Calculated properties

ωB97X-D3(BJ) run on gaseous CoCp(CO)(NH3)⁺, doublet, cation of: ammine(carbonyl)(cyclopentadienyl)cobalt finished: zero-point energy correction = 3.625 eV
ωB97X-D3(BJ) run on gaseous GaMe(dmae), name: (2-dimethylaminoethoxo)(methyl)gallium finished: zero-point energy correction = 4.951 eV
ωB97X-D3(BJ) run on gaseous WCl5(NCO)⁻, doublet, anion of: pentachloro(isocyanato)tungsten finished: zero-point energy correction = 0.536 eV
ωB97X-D3(BJ) run on gaseous GeMeCl2, name: dichloro(methyl)germanium finished: zero-point energy correction = 1.068 eV, ω_min (harmonic) = 123 1/cm, highest ν_harm = 3190 1/cm
ωB97X-D3(BJ) run on gaseous Sr(OH)⁺, singlet, cation of: hydroxostrontium finished: zero-point energy correction = 0.344 eV
ωB97X-D3(BJ) run on gaseous S2Cl2, name: disulfur dichloride finished: zero-point energy correction = 0.133 eV
ωB97X-D3(BJ) run on gaseous TiCl3(StBu), name: (tert-butanethiolato)trichlorotitanium finished: zero-point energy correction = 3.524 eV
ωB97X-D3(BJ) run on gaseous Cu(NMe2)⁻, doublet, anion of: (dimethylamido)copper finished: zero-point energy correction = 2.154 eV
ωB97X-D3(BJ) run on gaseous Pt(CO)2(OH2)⁺, doublet, cation of: aquadicarbonylplatinum (remark: a structure keeps a stray imaginary mode) finished: zero-point energy correction = 1.083 eV, highest ν_harm = 3897 1/cm
ωB97X-D3(BJ) run on gaseous acnac⁺, singlet, rearranged, cation of: the neutral radical of the 4-methylamino-3-penten-2-onato ligand finished: zero-point energy correction = 4.229 eV
ωB97X-D3(BJ) run on gaseous SiH(NMe2)⁺, doublet, cation of: (dimethylamido)hydridosilicon finished: zero-point energy correction = 2.484 eV
ωB97X-D3(BJ) run on gaseous Ni(MeCp)F, name: fluoro(methylcyclopentadienyl)nickel finished: zero-point energy correction = 3.101 eV
ωB97X-D3(BJ) run on gaseous GaMe(AsH3)⁺, doublet, cation of: (arsine)(methyl)gallium finished: zero-point energy correction = 1.639 eV
ωB97X-D3(BJ) run on gaseous HfOI⁺, singlet, cation of: iodooxohafnium finished: zero-point energy correction = 0.090 eV
ωB97X-D3(BJ) run on gaseous TaCl4(NEtMe)⁺, doublet, cation of: tetrachloro(ethylmethylamido)tantalum (remark: the ion is at best metastable) finished: zero-point energy correction = 3.141 eV
ωB97X-D3(BJ) run on gaseous Ga(O2CH)⁺, doublet, cation of: (formato)gallium finished: zero-point energy correction = 0.642 eV, ω_min (harmonic) = 347 1/cm, highest ν_harm = 3155 1/cm